Task: estimate the r2SCAN+rVV10 result for MgCd3Te4 in P-43m.
Answer: shear modulus 13 GPa and E-modulus 36 GPa

Q: What does r²SCAN give for VCrGe2 in P21 (no spin)?
A: The enthalpy of formation is -0.02 eV/atom.

Q: What does r²SCAN give for Mn3Ir2Al in Fd-3m?
A: The largest site-resolved magnetic moment is 3.97 Bohr magnetons, the saturation magnetisation μ_0M_s is 0.01 T, the absolute spin polarisation at the Fermi level is 4 % and the E(lowest non-FM order) − E(FM) is -166 meV per magnetic atom.

Q: What does r²SCAN give for the (001) facet of chromium thorium nitride CrTh₂N₃ in Immm?
A: The E_vac − EF is 1.97 eV.

Task: estimate the GGA-PBEsol result for WMoFe2 in R3m.
Answer: enthalpy of formation -0.05 eV/atom

Task: estimate the r²SCAN result for the hafnium zirconium carbide Hf₆Zr₂C in R-3m.
Answer: crystal density 11.31 g/cm3, decomposition energy ΔEd (compound minus competing phases) 31 meV/atom, atomization energy per atom 6.59 eV/atom and N(EF) 0.62 per eV per atom

Task: estimate the r²SCAN result for the (112) surface of Pb2ReTcO6 in Imma.
Answer: surface formation energy 0.89 J m-2

Q: What does r2SCAN+U give for the zinc manganese oxide ZnMnO₂ in P3m1?
A: The net magnetization is 0.00 μ_B/atom.

Q: What does r2SCAN+rVV10 give for orthorhombic SiP?
A: The shear modulus is 25 GPa and the E-modulus is 61 GPa.

Q: What does GGA-PBEsol give for the Ti-Mn-Ga compound Ti₅Mn₄Ga in P4/mmm (remark: the magnetic order is undecided)?
A: The net magnetization is 0.12 μ_B/atom.

Q: What does r²SCAN give for the niobium vanadium oxide NbV₂O₇ in Pa-3 (remark: the magnetic order is undecided)?
A: The net magnetization is 0.08 μ_B/atom.

Task: estimate the r2SCAN+U result for Co2GeO5 in C2/c.
Answer: crystal density 6.37 g/cm3 and decomposition energy ΔEd (compound minus competing phases) 50 meV/atom

Task: estimate the r2SCAN+rVV10 result for Ta2SbO7 in Cc.
Answer: average volume per atom 12.2 Å³/atom

Q: What does PBEsol+DMFT at 600 K with U = 6.6 eV and a fixed double counting, paramagnetic give for NiPd3S in R-3c (u: 6.6, double counting: fixed, bands: pbesol, kelvin: 600)?
A: The calculated paramagnetic-phase band gap from dynamical mean-field theory is 0.0 eV, the m*/m_DFT from DMFT is 1.64, the coefficient of the T-linear electronic heat capacity per formula unit in DMFT is 18.8 mJ/(mol K²), the largest long-time local moment (z component, paramagnetic DMFT) is 0.40 Bohr magnetons and the largest single-axis instantaneous local moment from dynamical mean-field theory is 1.04 Bohr magnetons.

Task: estimate the r2SCAN+rVV10 result for LaTiSbS₆ in Pnma.
Answer: net magnetization 0.00 μ_B/atom

Task: estimate the r²SCAN result for the calcium palladium tin oxide Ca₂PdSnO₆ in P2₁/m.
Answer: crystal density 5.65 g/cm3 and atomization energy per atom 4.90 eV/atom

Task: estimate the r²SCAN result for the titanium technetium oxide TiTcO₄ in P-42₁m.
Answer: largest site-resolved magnetic moment 1.58 Bohr magnetons, saturation magnetisation μ_0M_s 0.00 T and E(lowest non-FM order) − E(FM) -106 meV per magnetic atom

Q: What does r2SCAN+U, by a search for non-collinear orders give for the copper cadmium oxide Cu₃CdO₄ in Pm-3n?
A: The total magnetic moment allowing for noncollinear order is 0.00 μB per formula unit.

Q: What does r2SCAN+U give for Fe2MoO4 in C2/m?
A: The average volume per atom is 11.4 Å³/atom.

Task: estimate the r2SCAN+rVV10 result for GaNbSbO₅ in P-3m1.
Answer: net magnetization 0.00 μ_B/atom

Q: What does r²SCAN give for ZnGeSb₂ in P-4m2?
A: The crystal density is 5.56 g/cm3, the decomposition energy ΔEd (compound minus competing phases) is 38 meV/atom, the atomization energy per atom is 2.65 eV/atom and the N(EF) is 0.07 per eV per atom.

Q: What does r2SCAN+rVV10 give for Ni₂Sb₂Se₅ in P6₃/mmc?
A: The net magnetization is 0.00 μ_B/atom.

Q: What does GGA-PBEsol give for ordered TiMn₂Sn₀.₅Ge₀.₅ in P4/mmm?
A: The average volume per atom is 13.0 Å³/atom.

Task: estimate the r²SCAN result for the copper cobalt titanium sulfide Cu₂CoTiS₄ in I-42m.
Answer: net magnetization 0.00 μ_B/atom

Q: What does r²SCAN give for the scandium molybdenum nitride ScMo₂N₃ in Cm?
A: The crystal density is 7.40 g/cm3, the decomposition energy ΔEd (compound minus competing phases) is 11 meV/atom and the atomization energy per atom is 6.02 eV/atom.

Task: estimate the r2SCAN+rVV10 result for Sn3N4 in Cmmm.
Answer: average volume per atom 13.2 Å³/atom

Q: What does r2SCAN+rVV10 give for ScGaTe2Se in Cmc21?
A: The average volume per atom is 29.0 Å³/atom.

Q: What does r²SCAN give for the (11-1) facet of cobalt palladium silicide CoPd₅Si₂ in P-1?
A: The E_vac − EF is 4.62 eV.

Q: What does r²SCAN give for K2LiRhH6 in Fm-3m?
A: The bulk modulus B is 33 GPa.

Q: What does HSE give for ordered Cd₀.₂₅Zn₀.₇₅SiAs₂ in P-4?
A: The average volume per atom is 22.2 Å³/atom.

Q: What does r2SCAN+U give for NiTiSiO₅ in Cc?
A: The crystal density is 4.10 g/cm3 and the decomposition energy ΔEd (compound minus competing phases) is 67 meV/atom.

Task: estimate the r2SCAN+rVV10 result for YAu₄P₂F in Cmce.
Answer: crystal density 10.27 g/cm3, decomposition energy ΔEd (compound minus competing phases) 73 meV/atom and atomization energy per atom 4.49 eV/atom